DFT results

Al₂SeS, Br substituting for Se (Br_Se) in a sheet, 1 in 9; GGA-PBE; a: 3.668 Å; out-of-plane distance between the outermost atoms: 4.894 Å; average of the 3 shortest interatomic distances from the doping site: 2.626 Å; relative change in area per atom: -0.553 %